Computed values

formula  space group  system  method  distance between Mo and its closest neighboring atom at the core [Å]  Löwdin atomic charge of Mo at the dislocation core [e]  Hirshfeld moment on the Mo atom at the dislocation core [Bohr magnetons]  distance from the dislocation core center to the most stable site [Å]  excess Voronoi cell volume at its preferred segregation site in the solute-free core [%]
Co  P63/mmc  Mo on Co's site at the basal ⟨a⟩ edge dislocation, Burgers vector 1/3⟨11-20⟩, line along ⟨1-100⟩, glide plane (0001), one defect per 8.7 Å of line  RPBE  2.52  -0.11  0.60  4.3  6.7